formula & case & functional & remark & Mg substitution energy, rocksalt MgO consumed and monoclinic HfO2 produced [eV per Mg] & absolute difference in vacuum-level step between the doped and undoped films [eV] \\
\hline
a free-standing (001) film of 6 cation layers cut from monoclinic (P21/c) HfO2 & 2×1 cell, bare, doped with 1 Mg for Hf and 1 O vacancy per 53 Å² cell, dopants in the middle layers & PBEsol on r2SCAN+rVV10 geometries & not checked against measurements & 1.940 & 0.59 \\